Computed values

Calculations on trigonal TiMoReS$_6$ (P3m1) (at 4 GPa) with HISS yield a magnetization M of 0.1 μB/atom.

With DFT (r2SCAN), we obtain for monoclinic Ba$_2$WAgO$_6$ (C2/m) a lattice parameter a of 10.54 Å, a lattice constant b of 5.739 Å, a lattice parameter c of 5.782 Å, a crystal density of 7.503 g/cm³, a ⟨d$_{NN}$⟩ of 2.102 Å and a conventional unit-cell parameter β of 123.0 deg.